DFT results

At the DFT-r2SCAN level, the W_Hf–Hᵢ center in m-hafnium dioxide (C1 geometry, q = -1) shows a length of the defect's H-W bond of 1.649 Å and a net spin magnetic moment of 2 Bohr magnetons.